- hydroxylated bixbyite Y2O3(111), with 3.1 bridging OH per nm², after adsorbing 0.5 HF per nm², 1.94 nm² cell: r2SCAN+rVV10 E<sub>v</sub> of the slab's upper half relative to E<sub>vac</sub> -5.22 eV, local LUMO energy in the slab's upper half (vacuum level as zero) -1.03 eV
- rutile TiO2 with 2 Ga for Ti and 1 O vacancy in 8 formula units, lowest arrangement found, (001) film at 0% biaxial strain, space group Cm, the ideal rutile cell's axes a ≤ b: DFT (LDA) (remark: the same calculation in r2SCAN+rVV10 missed its lab check; functionals disagree on whether it's polar; r2SCAN+rVV10 missed a lab check of how strain shifts anatase's soft mode; undoped rutile TiO2 comes out much too soft) soft phonon frequency for polarization along a 41 cm^-1, soft-mode wavenumber along b 41 cm^-1, soft-mode frequency along the c axis 143 cm^-1, relative contribution of the soft mode to the lattice dielectric constant along a 0.41, soft-mode fraction of the ionic dielectric constant along b 0.41, ratio of the soft-mode dielectric strength to the ionic permittivity along c 0.14
- gas-phase reaction MgF2 → MgF + F: a collision-limit estimate on ωB97M(2)//PBE0-D3(BJ) (remark: not checked against measurements) maximum possible log10 k∞ at 200 °C, k∞ in s⁻¹ -44.9, maximum possible log10 k∞ at 300 °C, k∞ in s⁻¹ -34.1, maximum possible log10 k∞ at 400 °C, k∞ in s⁻¹ -26.5
- t-Hf<sub>0.5</sub>Zr<sub>0.5</sub>O<sub>2</sub>:Lu (P42/nmc) with 6.25% Lu on the cation sublattice and 1.56% charge-compensating V_O on the O sublattice, Hf<sub>15</sub>Zr<sub>15</sub>Lu<sub>2</sub>O<sub>63</sub> SQS supercell, one configuration, matched to the polar phase's (001) plane at 0% biaxial strain, own lowest-energy orientation: r2SCAN+rVV10 (remark: the tetragonal cell is distorted, and is tetragonal only on average) mean Lu charge state from Bader partitioning, positive for electron loss 2.24 e, mean Hf charge state from Bader partitioning, positive for electron loss 2.73 e, mean Zr charge state from Bader partitioning, positive for electron loss 2.69 e, mean O charge state from Bader partitioning, positive for electron loss -1.36 e
- transition state for the gas-phase protolysis reaction TiBr<sub>4</sub> + HCl → TiBr<sub>3</sub>Cl + HBr, on the singlet potential energy surface: ωB97X-D3(BJ) unsigned imaginary frequency ν<sub>i</sub> 479 cm^-1, total Hirshfeld charge of the reactant 1 fragment -0.04 e
- MoP (P-6m2), free-standing 0.8 nm thick (0001) film, 5 atomic layers, both faces Mo-terminated, with 5.5 N atoms/nm² adsorbed in an ordered layer on the top face, 300 K, current along [11-20]: PBEsol + non-self-consistent spin-orbit coupling on rescaled r2SCAN geometries (remark: not checked against measurements) width-normalised ballistic conductance for a chemical potential shift of -0.2 eV 5.32 G₀/nm, width-normalised ballistic conductance for a chemical potential shift of -0.1 eV 4.68 G₀/nm, width-normalised ballistic conductance for a chemical potential shift of +0.1 eV 4.15 G₀/nm, width-normalised ballistic conductance for a chemical potential shift of +0.2 eV 4.17 G₀/nm
- non-crystalline silicon oxycarbide containing 9 atom % C but no H (simulation cell Si<sub>42</sub>C<sub>10</sub>O<sub>64</sub>), one HF molecule, at the migration bottleneck of one glass model, inside a ring with 13 Si, 1 C and 12 O members, centred 2.87 Å from the nearest atom before gas insertion, tightest contact 2.29 Å from guest H to host O: r2SCAN+rVV10 (remark: the glass is a bond-switching model; for the intact gas, which may also react with the glass; a lower path may be missing) jump length across the barrier 2.0 angstrom, net displacement of the most displaced host atom in the barrier-crossing event 0.1 angstrom, single-hop migration barrier from the shallower site (coarser settings) 0.08 eV, diffusion barrier of that individual hop from its more stable site, with coarser settings 0.28 eV
- oxygen interstitial (O_i) in amorphous In-Zn oxide with In:Zn = 2:1, at a site where it rests at charge 0 as a peroxide ion, with O bonded to In at 2.26 Å, In at 2.31 Å, In at 2.34 Å, and O bonded to In at 2.22 Å, In at 2.33 Å, Zn at 2.47 Å: HISS (remark: a learned potential made the glass; not checked against measurements, and a related check on crystals missed; a single hole may be bound too weakly; one site in one model) acceptor level (0/-1) below E<sub>c</sub> 0.50 eV, double acceptor level (-1/-2) below E<sub>c</sub> 1.63 eV, acceptor level (0/-1) above E<sub>v</sub> 2.35 eV, double acceptor level (-1/-2) above E<sub>v</sub> 1.22 eV
- parallel bilayer of Bi2Se3 on InSe with its upper layer shifted 7/12 of the cell's long diagonal from AbbA AbCaB stacking, sites lettered from the bottom, anions in capitals, strained to a common lattice, AbbA BcAbC is at 1/3: r2SCAN+rVV10 (remark: not checked against measurements) energy relative to AbbA BcAbC stacking 10.47 meV per unit cell, d<sub>int</sub> (distance between the layers' facing atomic planes) 3.087 angstrom, Δφ (electrostatic potential in vacuum, above minus below) -6.7 mV
- amorphous multicomponent oxide with In, Ga and Zn cations in a mole ratio of 1:3:6, O atom (of a hydroxyl; neighbours Zn at 1.97 Å (which has 4 O), In at 2.15 Å (5 O); H at 0.970 Å; 0.97 Å from the defect) at interstitial H (charge +1; as a hydroxyl; nearest metals Zn at 2.5 Å, In at 2.5 Å, Zn at 2.8 Å, In at 2.8 Å and Zn at 2.8 Å): LAK ΔSCF on r2SCAN geometries (remark: a learned potential made the glass; without the cell's charged background, about 0.2 eV higher per unit of positive charge) E<sub>B</sub>(O 1s) − ⟨E<sub>B</sub>(O 1s, defect-free film)⟩ 0.99 eV
- wurtzite Al<sub>0.67</sub>Sc<sub>0.33</sub>N co-doped with Zn (2.08% of cation sites) and Si (2.08% of cation sites), no applied stress, one SQS realization with cell contents Al<sub>30</sub>Sc<sub>16</sub>SiZnN<sub>48</sub>, uniformly poled (one domain): DFT (LDA) (remark: the same calculation in r2SCAN+rVV10 missed its lab check) piezoelectric charge constant d33 32.2 pm/V, piezoelectric charge constant d31 -11.5 pm/V, piezoelectric charge constant d15 -2.7 pm/V, d<sub>33,f</sub> with in-plane substrate clamping, along c 15.17 pm/V
- gaseous Ir(CO)4⁺, singlet, cation of: tetracarbonyliridium: ωB97X-D3(BJ) ZPVE 0.924 eV